{"compound": "rhombohedral lanthanum yttrium sulfide (LaYS2)", "space_group": "R3m", "method": "r2SCAN meta-GGA", "permittivity at 633 nm (ε1)": -4.2, "permittivity at 633 nm (ε2)": 4.1}
{"compound": "cubic Ru-Nb-In compound Ru2NbIn", "space_group": "Fm-3m", "method": "r2SCAN meta-GGA", "electrons per atom (filled shells, Ru 4d)": 7.4, "band centre from the Fermi level (filled shells, Ru 4d) [eV]": -2.88, "electrons per atom (filled shells, Nb 4d)": 3.9, "band centre from the Fermi level (filled shells, Nb 4d) [eV]": -3.51, "electrons per atom (filled shells, In 5s)": 1.0, "band centre from the Fermi level (filled shells, In 5s) [eV]": -7.22}
{"compound": "monoclinic La-Co-Ga compound La2CoGa", "space_group": "P2_1/m", "method": "r2SCAN meta-GGA", "Neel temperature [K]": 288, "Curie Weiss temperature [K]": 181, "fastest magnon speed [km/s]": 38}
{"compound": "TiFeNiZn", "space_group": "F-43m", "method": "r2SCAN meta-GGA", "unscreened plasma energy of free electrons [eV]": 2.02, "lowest plasmon [eV]": 15.20, "sunlight absorbed by an opaque piece [%]": 42, "daylight through a 10 nm film [%]": 20, "mean interband ε2 from 800 to 2500 nm": 42}
{"compound": "orthorhombic La-Ni-Ga compound La3NiGa10", "space_group": "Pmmm", "method": "r2SCAN meta-GGA", "plasma frequency [eV]": 3.32, "rms Fermi velocity [×10⁵ m/s]": 5.41, "resistivity times mean free path [×10⁻¹⁶ Ω m²]": 25.6, "lowest plasma frequency [eV]": 2.01, "highest plasma frequency [eV]": 3.82, "resistivity times mean free path along best axis [×10⁻¹⁶ Ω m²]": 19.4}
{"compound": "monoclinic Sr-Zn-Al compound Sr3ZnAl3", "space_group": "C2/m", "method": "r2SCAN meta-GGA", "elastic constant (C11) [GPa]": 54.7, "elastic constant (C12) [GPa]": 20.2, "elastic constant (C13) [GPa]": 21.3, "elastic constant (C22) [GPa]": 55.7, "elastic constant (C23) [GPa]": 16.2, "elastic constant (C33) [GPa]": 86.8}
{"compound": "Ba2MgNiIn6", "space_group": "R-3m", "method": "r2SCAN meta-GGA", "field gradient's asymmetry (Ni)": 0.00, "quadrupole coupling size (Ni) [MHz]": 4.35, "highest NQR line (Ni) [MHz]": 2.18, "field gradient Vzz (In) [×10²¹ V/m²]": -11.0, "field gradient's asymmetry (In)": 0.35, "quadrupole coupling size (In) [MHz]": 205}
{"compound": "trigonal cesium magnesium cadmium chloride (Cs3MgCd2Cl9)", "space_group": "P-3m1", "method": "r²SCAN+rVV10", "mean electron effective mass [m_e]": 0.33}
{"compound": "tetragonal molybdenum nickel silicide (Mo9NiSi6)", "space_group": "I-42m", "method": "r2SCAN meta-GGA", "absorption of a small sphere in water (400 to 700 nm) [μm²/μm³]": 12, "absorption of a small sphere in water (700 to 1350 nm) [μm²/μm³]": 3.1}
{"compound": "monoclinic Y2Br2F", "space_group": "C2/m", "method": "r²SCAN+rVV10", "formation energy [eV/atom]": -2.35}
{"compound": "SrAu2Zn2", "space_group": "I4/mmm", "method": "r2SCAN meta-GGA", "mean Bader basin volume (Sr) [Å³]": 19.0, "mean Bader basin volume (Au) [Å³]": 28.0, "mean Bader basin volume (Zn) [Å³]": 15.8}
{"compound": "Y3Fe7Ga2", "space_group": "R-3m", "method": "r2SCAN meta-GGA", "states at the Fermi level [per eV per atom]": 0.59}
{"compound": "tetragonal La-Sc-Ga compound La4ScGa5", "space_group": "P4/mmm", "method": "r2SCAN meta-GGA", "bulk modulus [GPa]": 60}
{"compound": "monoclinic RbKVSe2S", "space_group": "C2/m", "method": "r²SCAN+rVV10", "mean electron effective mass [m_e]": 2.30}
{"compound": "tetragonal K2WOCl5", "space_group": "I4mm", "method": "r²SCAN+U+rVV10", "mean Bader basin volume (K) [Å³]": 21.5, "mean Bader basin volume (W) [Å³]": 11.5, "mean Bader basin volume (O) [Å³]": 19.8, "mean Bader basin volume (Cl) [Å³]": 29.6}
{"compound": "Y2CoNi", "space_group": "Amm2", "method": "r2SCAN meta-GGA", "states at the Fermi level per eV per atom of its element (Y 4d)": 0.57, "states at the Fermi level per eV per atom of its element (Co 3d)": 0.46, "states at the Fermi level per eV per atom of its element (Ni 3d)": 0.31}
{"compound": "tetragonal strontium cobalt ruthenium phosphide (SrCoRuP2)", "space_group": "I-4m2", "method": "r2SCAN meta-GGA", "absorption of a small sphere in water (400 to 700 nm) [μm²/μm³]": 19, "absorption of a small sphere in water (700 to 1350 nm) [μm²/μm³]": 6.4}
{"compound": "rhombohedral titanium vanadium fluoride (TiVF6)", "space_group": "R-3", "method": "r²SCAN+U", "site moments (Ti) [μB]": 0.21, "site moments (V) [μB]": 2.11}
{"compound": "cubic scandium iron arsenide (ScFe4As12)", "space_group": "Im-3", "method": "r2SCAN meta-GGA", "states at the Fermi level per eV per atom of its element (Sc 3d)": 0.33, "states at the Fermi level per eV per atom of its element (Fe 3d)": 0.59, "states at the Fermi level per eV per atom of its element (As 4s)": 0.009, "states at the Fermi level per eV per atom of its element (As 4p)": 0.10}
{"compound": "corundum-type Co4Nb2O9", "method": "r²SCAN+U shifted to the HSE06 gap", "onset of direct absorption at 1 per μm [eV]": 3.53, "computed onset above band gap [eV]": 0.04, "onset of direct absorption at 10 per μm [eV]": 4.19, "direct absorption at 589 nm [per μm]": 0.00, "efficiency of an ideal solar cell 0.5 μm thick by direct absorption [%]": 1.2}
{"compound": "BiNiIrO6", "space_group": "P42nm", "method": "r²SCAN+U", "electrons per atom (filled shells, Bi 6s)": 1.2, "band centre from the valence band top (filled shells, Bi 6s) [eV]": -9.26, "electrons per atom (filled shells, Bi 6p)": 1.1, "band centre from the valence band top (filled shells, Bi 6p) [eV]": -5.04, "electrons per atom (filled shells, Ni 3d)": 8.1, "band centre from the valence band top (filled shells, Ni 3d) [eV]": -2.97}
{"compound": "monoclinic Al2Se2S", "space_group": "C2/m", "method": "r²SCAN+rVV10", "energy above hull [meV/atom]": 58, "cohesive energy [eV/atom]": 4.22, "density [g/cm³]": 3.57}
{"compound": "monoclinic MgCoGe2O6", "space_group": "P2_1/c", "method": "r²SCAN+U", "formation energy [eV/atom]": -2.05}
{"compound": "orthorhombic Cu2FeGeS4", "space_group": "Pmn2_1", "method": "r2SCAN meta-GGA", "mean electron effective mass [m_e]": 13.00}
{"compound": "orthorhombic rubidium neptunium oxide (Rb2Np2O7)", "space_group": "Imma", "method": "r2SCAN meta-GGA", "electron density of states mass [m_e]": 2.3, "effective density of conduction states at 300 K [per cm³]": 8.8e+19, "distance to the next conduction band of its spin [eV]": 0.01, "distance to the conduction bottom of the other spin [eV]": 0.08, "hole density of states mass [m_e]": 26, "effective density of valence states at 300 K [per cm³]": 3.3e+21}
{"compound": "tetragonal holmium selenide (HoSe2)", "space_group": "P4/nmm", "method": "r2SCAN meta-GGA", "remark": "metallic, and in good metals electrons carry most of the heat", "bulk over shear modulus": 2.12, "longitudinal sound speed [km/s]": 4.17, "transverse sound speed [km/s]": 2.24, "mean sound speed [km/s]": 2.51, "Debye temperature [K]": 264, "minimum lattice thermal conductivity [W/(m K)]": 0.60}
{"compound": "orthorhombic scandium gold tin oxide (Sc4AuSnO)", "space_group": "Cmcm", "method": "r2SCAN meta-GGA", "electrons per atom (filled shells, Sn 5p)": 3.5, "band centre from the Fermi level (filled shells, Sn 5p) [eV]": -2.29, "electrons per atom (filled shells, O 2p)": 4.9, "band centre from the Fermi level (filled shells, O 2p) [eV]": -6.49}
{"compound": "BiBr3", "space_group": "C2/m", "method": "r²SCAN+rVV10 shifted to the HSE06 gap", "onset of direct absorption at 1 per μm [eV]": 3.51, "computed onset above band gap [eV]": 0.06, "onset of direct absorption at 10 per μm [eV]": 3.95, "direct absorption at 589 nm [per μm]": 0.00, "efficiency of an ideal solar cell 0.5 μm thick by direct absorption [%]": 1.2}
{"compound": "RuRh4Al5", "space_group": "P4/mmm", "method": "r2SCAN meta-GGA", "absorption of a small sphere in water (400 to 700 nm) [μm²/μm³]": 18, "absorption of a small sphere in water (700 to 1350 nm) [μm²/μm³]": 6.7}
{"compound": "trigonal barium yttrium indium oxide (Ba3YIn2O6)", "space_group": "P-3m1", "method": "r2SCAN meta-GGA", "electrons per atom (filled shells, In 5p)": 1.2, "band centre from the Fermi level (filled shells, In 5p) [eV]": -2.13, "electrons per atom (filled shells, O 2p)": 5.1, "band centre from the Fermi level (filled shells, O 2p) [eV]": -2.35}
{"compound": "trigonal dimanganese nitride", "space_group": "P-31m", "method": "r2SCAN meta-GGA", "shear modulus [GPa]": 84.8, "Young's modulus [GPa]": 201, "Poisson ratio": 0.19, "density [g/cm³]": 6.18, "hydrostatic bulk modulus [GPa]": 107, "universal anisotropy index": 0.01, "measured": "Mn2N (phase not stated): density = 6.572 g/cm³ (X-ray density)"}
{"compound": "tetragonal cesium strontium hydride (Cs2SrH4)", "space_group": "I4/mmm", "method": "r²SCAN+SOC", "valence spin splitting [meV]": 0.00, "valence spin splitting coefficient α [eV Å]": 0.00, "conduction spin splitting [meV]": 0.00, "conduction spin splitting coefficient α [eV Å]": 0.00}